trigonal Sn<sub>3</sub>Au<sub>3</sub>AgIn<sub>2</sub> [P3m1] by DFT-PBEsol => volume 23.1 Å³ per atom
Hf2Zr2SSe7 [P3m1], +3% biaxial strain in the (0001) plane, other dimensions held by r²SCAN+rVV10 => energy difference ΔE with respect to the unstrained lattice 19.68 meV/atom, ⟨σ<sub>∥</sub>⟩ (tension positive) 4.022 GPa
RbAgSiCl6 [P312], at 4 GPa by WC => median optical transition energy 9.138 eV
Nb3VAs4Te4 [C2], at 8 GPa by mBEEF => magnetization M 0.20 μ_B/atom
Ga3Al3N4P2 [P3m1], -3% uniaxial strain along [11-20] by DFT-r2SCAN => electronic density of states near the Fermi level (within about 0.4 eV) 0.056 states/eV per atom, energy difference ΔE with respect to the unstrained lattice 8.526 meV/atom, uniaxial stress (+ tensile, − compressive) -6.740 GPa
D03-ordered AlFe<sub>3</sub>, -2.4% uniaxial strain along [111] by HISS => calculated band gap E<sub>g</sub> 0.00 eV [experiment: unstrained AlFe3 (Fm-3m): band gap 0 eV (metallic, no gap)]
monoclinic SrMgO<sub>4</sub> [C2/m], at 12 GPa by DFT-PBEsol => m<sub>e</sub>* 0.79 m0
cubic Co<sub>2</sub>Ta [Fd-3m], on the lattice of PuCo2 by PBEsol+SOC => electronic density of states near the Fermi level (within about 0.2 eV) 1.547 states/eV per atom, largest on-site spin moment 0.486 μB, maximum absolute local orbital moment 0.041 μB
trigonal AlGeP [P3m1] by DFT-HSE06 => E<sub>onset</sub> (α = 10 μm⁻¹) 2.906 eV, R at 589 nm 29.62 %, refractive index n (λ = 589 nm) 3.372, imaginary part of the refractive index at 589 nm 0.226, refractive index n (λ = 193 nm) 1.776, imaginary part of the refractive index at 193 nm 3.072
ZrSnSe2S2 [P-4], +1.6% biaxial strain in the (110) plane by GLLB-SC => m<sub>e</sub>* 0.63 m0
tetragonal Ni<sub>5</sub>CrP [P4/mmm] by OFR2 => electronic density of states near the Fermi level (within about 0.2 eV) 0.830 states/eV per atom, spin polarization around the Fermi energy 78.38 %, largest on-site spin moment 2.574 μB
CdSiS [P3m1] by rev-vdW-DF2 => D<sub>calc</sub> 4.312 g/cm3, average nearest-neighbor distance 2.598 Å, unit-cell parameter a 3.230 Å, unit-cell parameter c 7.355 Å, mean bond length between the Cd site and its 12 nearest neighbours 3.386 Å